First-principles data

Formula; Space group; Method; Result
ordered In0.5Al0.5Se; P-1; r²SCAN+rVV10; "energy above the ground-state hull 62 meV atom⁻¹; cohesive energy of the solid 3.72 eV per atom; crystal density 4.65 g cm⁻³"
CaY2Cu4Ga2; C2/m; DFT-r2SCAN; "nearest-neighbour Cu–Ga distance 2.49 Å; nearest-neighbour Ca–Cu distance 2.85 Å; nearest-neighbour Y–Cu distance 2.93 Å"
Sc2TiCo2; C2/c; DFT-r2SCAN; electronic DOS at the Fermi energy 0.88 per eV per atom
AuBi2Sb2; C2/m; r²SCAN+rVV10; "spectral width of the indefinite-permittivity range 0.00 eV; average interband ε₂ between 800 and 2500 nm 79"
TbPd2Sn; Fm-3m; DFT-r2SCAN; "shear modulus 20.0 GPa; Young's modulus 56.8 GPa; lateral contraction ratio ν 0.42; crystal density 10.6 g cm⁻³; bulk modulus (K) 119 GPa; elastic anisotropy (universal index) 0.13"
Mg3Ru2Ga3; P-62m; DFT-r2SCAN; "wavelength of the reflectance dip 400 nm; R_min at the reflectivity dip 41 %"
ordered ScTe0.5Se0.5; R-3m; DFT-r2SCAN; "L* 62; a* 14; color parameter b* 16; C* 21"
Li2AlVO4; P-1; r²SCAN+U; "nearest-neighbour Al–O distance 1.91 Å; nearest-neighbour V–O distance 1.99 Å; nearest-neighbour Li–O distance 2.04 Å"